LiBGeO4 (I-4) (at a pressure of 3 GPa) was studied in PBEsol, where its ΔV/V_0 equals -2.976 %.

Within PBEsol, ε-titanium(II) hydride (at a pressure of 6 GPa) is found to have a ΔV/V_0 of -3.690 %.